Computed values

DFT (PBE) predicts that cubic PtCu3 (Pm-3m, #221) (in the unit cell of PtNi3) has a mean density of states in a window of roughly ±0.2 eV centred on EF of 0.452 states/eV per atom, a Voigt–Reuss–Hill shear modulus of 70.31 GPa, a Young's modulus (Voigt–Reuss–Hill average) of 191.2 GPa, an elastic stiffness constant C11 of 275.9 GPa, an elastic stiffness constant C12 of 202.3 GPa and an elastic stiffness constant C44 of 108.3 GPa.